DFT results

| crystal | space group | system | method | result | measured |
|---|---|---|---|---|---|
| Ga2S2Te | I4_1md, tetragonal | - | DFT (PBEsol) | cell length a 7.056 Å; unit-cell edge length c 10.09 Å; ρ_calc 4.381 g/cc; average nearest-neighbour interatomic distance 2.344 Å; shortest Ga–neighbor distance in the first coordination shell 2.289 Å; longest Ga–neighbour distance in the first coordination sphere 2.561 Å | - |
| Cs2LiInCl6 | P4/mmm, tetragonal | - | DFT (PBEsol) | cell length a 5.140 Å; unit-cell edge length c 10.55 Å; ρ_calc 3.574 g/cc; average nearest-neighbour interatomic distance 2.690 Å; shortest In–neighbor distance in the first coordination shell 2.405 Å; longest In–neighbour distance in the first coordination sphere 2.570 Å | - |
| ordered Ge1.5Si1.5N4 | P-6, hexagonal | at 10 GPa | DFT (PBE) | cell length a 7.786 Å; unit-cell edge length c 2.986 Å; ρ_calc 4.388 g/cc; average nearest-neighbour interatomic distance 1.758 Å | - |
| spinel ZnCr2Se4 | - | - | DFT (PBE) | cell length a 10.59 Å; ρ_calc 5.429 g/cc; average nearest-neighbour interatomic distance 2.501 Å; shortest Cr–neighbor distance in the first coordination shell 2.541 Å; longest Cr–neighbour distance in the first coordination sphere 2.541 Å | a = 10.443 Å (cubic), density = 5.49 g/cm³ (spinel, pycnometric) |
| antiperovskite Mn3ZnC | Pm-3m, cubic | ferromagnetically ordered | DFT (PBE) | cell length a 3.871 Å; ρ_calc 6.935 g/cc; average nearest-neighbour interatomic distance 2.096 Å | Mn3ZnC (cubic, Pm-3m): a = 3.924 Å (298 K) |
| tetragonal zinc phosphide | - | biaxial ε∥ = +1%, (001) plane | DFT (PBEsol) | cell length a 8.062 Å; unit-cell edge length c 11.10 Å; ρ_calc 4.754 g/cc; average nearest-neighbour interatomic distance 2.349 Å; shortest P–neighbor distance in the first coordination shell 2.321 Å; longest P–neighbour distance in the first coordination sphere 2.559 Å | unstrained Zn3P2 (tetragonal, P42/nmc): a = 8.097, c = 11.45 Å, density = 4.54 g/cm³ (calculated from unit cell) |
| Pt2Ge | P6_3/mmc, hexagonal | at 3 GPa | DFT (PBEsol) | cell length a 4.193 Å; unit-cell edge length c 5.912 Å; ρ_calc 17.07 g/cc; average nearest-neighbour interatomic distance 2.559 Å; shortest Ge–neighbor distance in the first coordination shell 2.421 Å; longest Ge–neighbour distance in the first coordination sphere 2.421 Å | - |
| Pr2Ni3Ge5 | Ibam, orthorhombic | - | DFT (PBE) | cell length a 9.844 Å; b lattice parameter 11.89 Å; unit-cell edge length c 6.000 Å | - |
| SnZr2CGe2 | I-4m2, tetragonal | - | DFT (PBEsol) | cell length a 3.978 Å; unit-cell edge length c 17.62 Å; ρ_calc 5.460 g/cc; average nearest-neighbour interatomic distance 2.396 Å | - |
| HgCd2S2Se | P3m1, trigonal | biaxial ε∥ = -2.4%, (0001) plane | DFT (PBEsol) | cell length a 4.091 Å; unit-cell edge length c 10.50 Å; ρ_calc 6.204 g/cc; average nearest-neighbour interatomic distance 2.524 Å; shortest S–neighbor distance in the first coordination shell 2.498 Å; longest S–neighbour distance in the first coordination sphere 2.540 Å | - |
| In5AlN6 | P3m1 | - | DFT (PBE) | cell length a 3.497 Å; unit-cell edge length c 17.08 Å; ρ_calc 6.288 g/cc; average nearest-neighbour interatomic distance 2.104 Å; shortest Al–neighbor distance in the first coordination shell 1.883 Å; longest Al–neighbour distance in the first coordination sphere 2.081 Å | - |
| HfW2VN2 | P4mm, tetragonal | at 4 GPa | DFT-LDA | cell length a 3.050 Å; unit-cell edge length c 7.456 Å; ρ_calc 14.97 g/cc; average nearest-neighbour interatomic distance 2.112 Å; shortest N–neighbor distance in the first coordination shell 1.972 Å; longest N–neighbour distance in the first coordination sphere 2.235 Å | - |